DFT results

SrWO4 (space group Cmc21) by r2SCAN (remark: signs depend on the cell's orientation) → d$_{33}$ (SHG) 9.55 pm/V, d$_{31}$ (SHG) 5.07 pm/V, d$_{32}$ (SHG) 2.52 pm/V
orthorhombic Bi$_{3}$AlS$_{6}$ (space group Cmc2$_{1}$) by r2SCAN (remark: signs depend on the cell's orientation) → d$_{33}$ (SHG) -33.9 pm/V, d$_{32}$ (SHG) 27.2 pm/V, d$_{31}$ (SHG) 23.9 pm/V
CaO$_{12}$Sn$_{4}$Sr$_{3}$ (space group Pm) by r2SCAN (remark: signs depend on the cell's orientation) → d$_{11}$ (SHG) 0.38 pm/V, d$_{32}$ (SHG) -0.37 pm/V, d$_{31}$ (SHG) -0.21 pm/V, d$_{33}$ (SHG) -0.20 pm/V, d$_{12}$ (SHG) -0.09 pm/V, d$_{13}$ (SHG) -0.09 pm/V
rubidium hydrogen selenate (RbHSeO$_{4}$) (space group P1) by r2SCAN (remark: signs depend on the cell's orientation) → d$_{32}$ (SHG) 0.03 pm/V, d$_{13}$ (SHG) 0.02 pm/V, d$_{23}$ (SHG) -0.01 pm/V, d$_{12}$ (SHG) 0.00 pm/V